Compound  Case  Method  Remark  Average I-Pt ICOHP for added I bonded to 2 Pt (at least one of them more than 0.6 Å above the I) [eV]  Mean ICOBI per I–Pt bond for added I coordinated to 2 Pt and lying more than 0.6 Å below at least one of them
Pt(111) + 11.2 I/nm² (adsorbed on the bare surface)  surface unit cell of 0.80 nm²  r²SCAN+rVV10  a rebuilt layer, which a real surface needn't reach; from a provisional projection; r2SCAN+rVV10's magnetism here may be an artefact  -2.16  0.39